Simulation summary

compound; symmetry; theory; calculated widest DOS gap near the Fermi level E_F [eV]; calculated energy gap between occupied and unoccupied states [eV]
monoclinic Ca₂WMoO₈; C2; DFT-PBEsol; 3.188; 3.188